Calculated properties

r²SCAN run on barium palladium silicide (Ba2Pd4Si3) (Cmce, No. 64) finished: formation energy per atom = -0.56 eV atom⁻¹
r²SCAN run on Mg5AgZn4 intermetallic (P4/mmm, No. 123) finished: formation energy per atom = -0.10 eV atom⁻¹
r2SCAN+rVV10 run on SrLaCuSeS2 (Cmcm, No. 63) finished: formation energy per atom = -1.90 eV atom⁻¹
r2SCAN+rVV10 run on C8HKN4O2 (P21/c, No. 14) finished: formation energy per atom = -0.20 eV atom⁻¹
r2SCAN+rVV10 run on C20H26N4O6S2 (P-1, No. 2) finished: formation energy per atom = -0.22 eV atom⁻¹
r²SCAN run on Pd3CuAl2 (P4/mmm) finished: formation energy per atom = -0.71 eV atom⁻¹
r²SCAN run on U2Co2Al (P4/mbm) finished: formation energy per atom = -0.15 eV atom⁻¹
r²SCAN run on lithium strontium gallium nitride (LiSrGaN2) (C2/m, No. 12) finished: formation energy per atom = -0.75 eV atom⁻¹
r²SCAN run on scandium zirconium antimonide (ScZr2Sb) (Cmcm, No. 63) finished: formation energy per atom = -0.63 eV atom⁻¹
r²SCAN run on scandium gallium aluminum nitride (Sc4GaAlN2) (P-6m2, No. 187) finished: formation energy per atom = -1.29 eV atom⁻¹
r2SCAN+rVV10 run on sodium scandium neptunium selenide (Na3Sc3NpSe8) (R-3m, No. 166) finished: formation energy per atom = -1.78 eV atom⁻¹
r²SCAN run on Y12ScIn3 intermetallic (P4/mmm, No. 123) finished: formation energy per atom = -0.23 eV atom⁻¹
r²SCAN run on ScNi5Zn7 intermetallic (Imm2, No. 44) finished: formation energy per atom = -0.28 eV atom⁻¹
r²SCAN run on Nb6InSn intermetallic (Pm-3, No. 200) finished: formation energy per atom = -0.14 eV atom⁻¹
r²SCAN run on molybdenum iron aluminum boride (Mo2Fe5AlB2) (P4/mbm, No. 127) finished: formation energy per atom = -0.12 eV atom⁻¹
r2SCAN+rVV10 run on K2SnSbH (P21/m) finished: formation energy per atom = -0.42 eV atom⁻¹